Formula; Symmetry; System; Functional; Remark; Result; observed
NaLaRuH6; F-43m; +4.5% shear strain between [001] and [110]; r²SCAN; -; "strain energy 2.330 meV/atom; shear component of the stress tensor 1.535 GPa"; -
Hg2Te2Se3S; Cm; -0.75% biaxial strain in the (001) plane; rVV10; without LO-TO splitting; highest phonon wavenumber at q = 0 (without LO–TO splitting) 270 cm-1; -
Cd3PbSn2S6; Pm; -; PET-MAD-S 1.6 (machine-learned potential); -; highest Gamma-point phonon wavenumber of the calculated cell 270.1 cm-1; -
LuScGe₂O₇; C2, #5; -; GGA-PBEsol; -; E_f -2.6 eV/atom; -
MnP2; P6/mmm; -; r2SCAN+rVV10; not the ground state; E_f 0.4 eV/atom; -
LaIrGe; P6₃/mmc, #194; -; GGA-PBEsol; -; "stiffness matrix element C33 104.1 GPa; stiffness matrix element C44 34.94 GPa; Poisson's ratio (Hill) 0.397; polycrystalline longitudinal elastic wave velocity v_l 3.752 km/s; v_t (polycrystal) 1.552 km/s; Debye temperature from elastic constants 185.9 K"; -
Ag₃SbS₂Te₂; C2, #5; -; rMGGAC; -; calculated smallest valence-to-conduction band gap at the same k-point 0.688 eV; -
YTi₂N₃; I4/mmm, #139; under 1.5 GPa; GGA-PBEsol; -; density of electronic states g(E) within roughly 0.2 eV on either side of the Fermi level 0.396 states/eV per atom; -
Na2MnSnI6; R3; -; PET-OMat-S (machine-learned potential); -; "modulus of rigidity (Hill average) 6.93 GPa; Young's modulus E in the Hill approximation 18.43 GPa; stiffness matrix element C11 26.60 GPa; stiffness matrix element C12 12.88 GPa; stiffness matrix element C13 13.71 GPa; stiffness matrix element C33 27.54 GPa"; -
SrSnSe₂; R3̄m, #166; -; PET-OMAD-S (machine-learned potential); -; "stiffness matrix element C44 41.15 GPa; Poisson's ratio (Hill) 0.270; polycrystalline longitudinal elastic wave velocity v_l 3.966 km/s; v_t (polycrystal) 2.226 km/s; Debye temperature from elastic constants 241.5 K"; -
SnO2; Pnma; -; HSE; -; "a-axis length 7.834 angstrom; b 3.318 angstrom; lattice parameter c 5.346 angstrom; crystallographic density D_x 7.203 g/cm^3; average nearest-neighbor distance 2.084 angstrom; shortest interatomic distance involving Sn 2.071 angstrom"; SnO2 (cassiterite, P42/mnm): density 7.02 g/cm³
dolomite-type CdMgC2O6; R-3; -; DFT-LDA; -; E_f -2.0 eV/atom; -
SiGeN₂O; P1, #1; +0.75% biaxial strain parallel to (001); GLLB-SC; -; calculated smallest valence-to-conduction band gap at the same k-point 5.895 eV; -
C₃Si₂; Imm2, #44; -; r²SCAN; -; cell volume per atom 10 Å³ per atom; -
V₂ZrS₅Te; P3m1, #156; -; PBEsol+DMFT; -; "long-time d-shell moment in the paramagnet (maximum over sites) 0.653 μ_B; instantaneous d-shell moment (maximum over sites) 1.911 μ_B; quasiparticle mass enhancement 1.632"; -
Ga2Al3Se8; C2/m; -; GGA-PBEsol; -; lowest zone-centre optic mode frequency (negative when imaginary) 63.07 cm-1; -
InGa₃P₂Sb₂; R3m, #160; -; r²SCAN; -; "a-axis length 4.165 angstrom; lattice parameter c 41.28 angstrom; crystallographic density D_x 5.055 g/cm^3; average nearest-neighbor distance 2.491 angstrom; minimum distance from Sb to its nearest neighbors 2.596 angstrom; maximum first-shell bond length around antimony 2.790 angstrom"; -
CsRbH2; R3m; -; GGA-PBEsol; -; E_f -0.2 eV/atom; -
SrIr₂As₂; I4/mmm, #139; -; DFT-LDA; doubtful: it includes the strain energy of another functional's geometry; E_f -0.6 eV/atom; -
CsLuO₂; P6₃/mmc, #194; constrained to the RbLuO₂ lattice; r²SCAN; without LO-TO splitting; highest phonon wavenumber at q = 0 (without LO–TO splitting) 527 cm-1; -
β-tin; I4₁/amd, #141; uniaxial strain ε = -3.6% along [100]; GFN1-xTB (tight binding); doubtful; "strain energy -140.4 meV/atom; uniaxial tensile stress (negative in compression) 6.758 GPa"; -
Zr4V4Sn3Ge; I4mm; -; r²SCAN; -; bulk elastic modulus 133 GPa; -
Hf₄Nb₃; I4/mmm, #139; -; GGA-PBEsol; -; cell volume per atom 20 Å³ per atom; -
Ag₂AsPN₄; I4̄, #82; -; RPA@r2SCAN; -; mixing energy relative to AgPN₂ and AgAsN₂ in the I4̄2d structure 6.103 meV/atom; -
TiTaCN; R3̄m, #166; -; HSE; doubtful: it includes the strain energy of another functional's geometry; E_f -1.2 eV/atom; -
GaAl4N5; Imm2; -; GGA-PBEsol; -; ε_s 9; -
V₂Os; P3̄m1, #164; -; PET-OMat-S (machine-learned potential); -; E_f -0.4 eV/atom; -
AgAlSO₅; C2/c, #15; -; GGA-PBEsol; -; ε_s 26; -
γ'-MoC; P63/mmc; -; HISS; -; density of electronic states g(E) within roughly 0.2 eV on either side of the Fermi level 0.252 states/eV per atom; -
CsRbTe₂; Pmc2₁, #26; -; HSE; -; calculated smallest valence-to-conduction band gap at the same k-point 1.829 eV; -
ZnHgTi2O6; R3; +1.2% uniaxial strain along [0001]; DFT-LDA; -; "strain energy 0.806 meV/atom; uniaxial tensile stress (negative in compression) 1.984 GPa"; -
LaAuGa₆; P4/mmm, #123; under 5 GPa; GGA-PBEsol; -; lowest zone-centre optic mode frequency (negative when imaginary) 44.76 cm-1; -